{"compound": "rhombohedral AlCdInO4", "space_group": "No. 160", "method": "LDA", "ΔH_f [eV per atom]": -2.2}
{"compound": "cubic Si2C (disilicon carbide)", "space_group": "No. 227", "method": "PBEsol", "ΔH_f [eV per atom]": 0.6}
{"compound": "trigonal ordered Mg0.25Cd0.5Zn0.25O", "space_group": "No. 156", "method": "PBE+rVV10L", "remark": "doubtful: it includes the strain energy of another functional's geometry", "ΔH_f [eV per atom]": -1.5}
{"compound": "tetragonal ordered GaAs0.5Sb0.5", "space_group": "No. 115", "method": "SCAN", "remark": "doubtful: it includes the strain energy of another functional's geometry", "ΔH_f [eV per atom]": -0.2}
{"compound": "BN", "space_group": "Fmm2", "method": "LDA", "ΔH_f [eV per atom]": -1.5, "measured": "BN (hexagonal, P63/mmc): formation enthalpy = -254.4 kJ/mol (298 K)"}
{"compound": "monoclinic ordered Sn0.25Si0.75C", "space_group": "No. 8", "method": "PET-OMAD-S (machine-learned potential)", "ΔH_f [eV per atom]": 0.7}
{"compound": "half-Heusler ScNiBi", "method": "MACE-MPA-0 (machine-learned potential)", "ΔH_f [eV per atom]": -0.6}
{"compound": "GaAlBi2", "space_group": "Cm", "method": "r2SCAN", "remark": "doubtful: it includes the strain energy of another functional's geometry", "ΔH_f [eV per atom]": 0.0}